Computed values

Calculations on the reaction Al* + 3 F* + 3 H2(g) → Al vacancy + AlH3(g) + 3 HF(g) at a top Al atom (originally bonded to 6 F) on α-AlF3(01-12) at its sixfold site (1.92 nm² cell) with HSE06-D3(BJ)//r2SCAN+rVV10 (remark: r2SCAN+rVV10 missed its lab check on which materials etch) yield an overall reaction energy per removed atom of 10.12 eV. With r2SCAN+rVV10, we obtain for the etch reaction PbF2(s) + TMEDA(g) → PbF2(TMEDA)(g) (TMEDA = tetramethylethylenediamine) of periodic bulk crystal of PbF2 [Fm-3m] an overall reaction energy per removed atom of 1.10 eV. With rev-vdW-DF2//r2SCAN+rVV10, we obtain for the reaction Zr* + 4 F* + 2 Si(CH3)3(OCH3)(g) → Zr vacancy + ZrF2(OCH3)2(g) + 2 SiF(CH3)3(g) at a top Zr atom (originally bonded to 6 F; already out on the surface, 6.4 Å from its lattice site) on fluorinated (-111) facet of m-ZrO2 carrying 18.0 F per square nanometre (in a rebuilt form of the surface, 1.33 nm² cell) (remark: r2SCAN+rVV10 missed its lab check on which materials etch; the surface has many rebuilt forms, and lower ones may exist; the surface is metastable, as it has a lower form) an overall reaction energy per removed atom of 1.77 eV. With r2SCAN+rVV10, we obtain for the etch reaction HfF4(s) + Hdmae(g) → HfF3(dmae)(g) + HF(g) (dmae = 2-dimethylaminoethoxide) of bulk HfF4 [C2/c] an overall reaction energy per removed atom of 2.37 eV. Calculations on the etch reaction 1/2 Cu2O(s) + HCl(g) + 2 NH3(g) → CuCl(NH3)2(g) + 0.5 H2O(g) of periodic bulk crystal of Cu2O [Pn-3m] with HSE06-D3(BJ)//r2SCAN+rVV10 (remark: only r2SCAN+rVV10 has a lab check's verdict) yield an overall reaction energy per removed atom of -0.49 eV. Calculations on the reaction Y* + 3 F* + SiH4(g) → Y vacancy + YHF2(g) + SiH3F(g) at a top Y atom (originally bonded to 3 O and 3 F) on fluorinated (111) surface of cubic bixbyite Y2O3, 3.1 F atoms/nm² (1.94 nm² cell) with RPBE//r2SCAN+rVV10 (remark: r2SCAN+rVV10 missed its lab check on which materials etch) yield an overall reaction energy per removed atom of 7.40 eV. With r2SCAN+rVV10, we obtain for the reaction Zr* + 4 F* + 4 HI(g) → Zr vacancy + ZrI4(g) + 4 HF(g) at a top Zr atom (originally bonded to 6 F) on a-ZrF4 (1.39 nm² cell) (remark: this method missed its lab check on which materials etch; one site of one small amorphous model) an overall reaction energy per removed atom of 4.11 eV. With HSE06-D3(BJ)//r2SCAN+rVV10, we obtain for the reaction Cd* + 2 F* + Hacac(g) → Cd vacancy + CdF(acac)(g) + HF(g) at a top Cd atom (originally bonded to 7 F) on CdF2 (111) (1.50 nm² cell) (remark: r2SCAN+rVV10 missed its lab check on which materials etch) an overall reaction energy per removed atom of 3.83 eV.